Computed values

- cubic perovskite potassium trifluoromagnesate: LDA (remark: the highest of several) ωLO(Γ) 595 cm-1
- gurimite (barium orthovanadate): PBE+U (remark: the highest of several in any direction) ωLO(Γ) 902 cm-1